First-principles data

Crystal  Space group  System  Method  Result  observed
Mo-Ru-Ni compound Mo6RuNi  Pm-3  Al_Ni defect, 1 of 4 replaced  GGA-PBEsol  a-axis lattice constant 4.892 Å; average distance from the dopant site to its 12 nearest neighbors 2.752 Å; volumetric strain based on volume per atom 0.608 %  -
fluorite-type SrF2  -  -  GGA-PBEsol  a-axis lattice constant 5.758 Å  a = 5.8 Å (300 K)
BiSbSe3  Cm  -  PBE+D3(BJ)  a-axis lattice constant 14.64 Å; lattice parameter b 3.997 Å; cell parameter along the c axis 9.148 Å; volumetric mass density 7.061 g cm⁻³; avg. NN distance rNN 2.719 Å; conventional-cell β 93.96 degrees  -
Mo2Se3Te  P3m1  under -3% of biaxial strain in the (0001) plane  PBE+D3(BJ)  a-axis lattice constant 3.231 Å; cell parameter along the c axis 13.13 Å  -
rock-salt SnTe  Fm-3m  -  r²SCAN  a-axis lattice constant 6.370 Å  a = 6.314 Å (NaCl type)
rock-salt HfC  -  P_C defect, 1 of 16 replaced  r²SCAN  a-axis lattice constant 4.675 Å; average distance from the dopant site to its 6 nearest neighbors 2.455 Å; volumetric strain based on volume per atom 2.654 %  -
Co2NiSi6  C2/m  Zn substituting for Ni, 1 in 4  GGA-PBE  a-axis lattice constant 5.409 Å; lattice parameter b 5.407 Å; cell parameter along the c axis 8.541 Å; average distance from the dopant site to its 8 nearest neighbors 2.464 Å; volumetric strain based on volume per atom 1.736 %  -
MgZnO2 (magnesium zinc oxide)  R-3m  -  GGA-PBEsol  a-axis lattice constant 3.007 Å; cell parameter along the c axis 14.62 Å; volumetric mass density 5.295 g cm⁻³; avg. NN distance rNN 2.111 Å; smallest interatomic separation 2.101 Å  -